Simulation summary

scalar-relativistic CCSD(T) predicts that the Nb–Ba pair (neutral atoms, isolated) (lowest electronic state found, head-on collision, vs. center-of-mass energy) (remark: not checked against measurements; less sure, as one determinant describes the pair poorly) has a minimum internuclear distance at a collision energy of 1000 eV of 0.712 Å. scalar-relativistic LDA gives an isolated pair of neutral Pd and Lu atoms (lowest electronic state found, head-on collision, by centre-of-mass energy) (remark: not checked against measurements) a minimum internuclear distance at a collision energy of 1 eV of 1.729 Å, a minimum internuclear distance at a collision energy of 3 eV of 1.677 Å, a minimum internuclear distance at a collision energy of 10 eV of 1.556 Å, a minimum internuclear distance at a collision energy of 30 eV of 1.385 Å, a minimum internuclear distance at a collision energy of 100 eV of 1.153 Å and a minimum internuclear distance at a collision energy of 300 eV of 0.936 Å. scalar-relativistic r2SCAN gives the Mn–Zr pair (neutral atoms, isolated) (lowest electronic state found, head-on collision, vs. center-of-mass energy) (remark: not checked against measurements; r2SCAN's free Zr atom has a configuration that isn't the lowest in CCSD(T)) a minimum internuclear distance at a collision energy of 1 eV of 1.600 Å, a minimum internuclear distance at a collision energy of 3 eV of 1.514 Å, a minimum internuclear distance at a collision energy of 10 eV of 1.376 Å, a minimum internuclear distance at a collision energy of 30 eV of 1.209 Å and a minimum internuclear distance at a collision energy of 100 eV of 0.993 Å. scalar-relativistic Hartree-Fock gives the Co–Bi pair (neutral atoms, isolated) (lowest electronic state found, head-on collision, vs. center-of-mass energy) (remark: not checked against measurements; lacks spin-orbit coupling, which matters here) a minimum internuclear distance at a collision energy of 3 eV of 2.098 Å, a minimum internuclear distance at a collision energy of 10 eV of 1.764 Å, a minimum internuclear distance at a collision energy of 30 eV of 1.470 Å, a minimum internuclear distance at a collision energy of 100 eV of 1.168 Å and a minimum internuclear distance at a collision energy of 300 eV of 0.910 Å.